Within r2SCAN+U, Cu1 Fe1 Mg1 O3 (P4/nmm) is found to have an average volume per atom of 9.7 Å^3/atom.
Nb3Rh2As2 (Pbam) was studied in r2SCAN+rVV10, where its density equals 9.39 g/cc, its signed distance to the hull of all other phases (positive above) equals 198 meV atom⁻¹, its cohesion energy equals 5.95 eV/atom and its total density of states (TDOS) at E_F equals 0.58 per eV per atom.
Within r2SCAN+rVV10, Mo2 N5 Y1 (C2/c) is found to have a signed distance to the hull of all other phases (positive above) of -92 meV atom⁻¹.
Within r2SCAN meta-GGA, Ga2 N1 Ti2 (P-3m1) is found to have a ΔH_f of -1.04 eV/atom.